First-principles data

MACE-MPA-0 (machine-learned potential) predicts that trigonal Al2Ga3InN6 (P3m1, No. 156) has a lowest Γ-point phonon frequency excluding acoustic modes (imaginary reported as negative) of 63.32 1/cm. PET-OMat-S (machine-learned potential) predicts that rhombohedral TiBiO3 (R3m, No. 160) has a lowest Γ-point phonon frequency excluding acoustic modes (imaginary reported as negative) of -27.88 1/cm.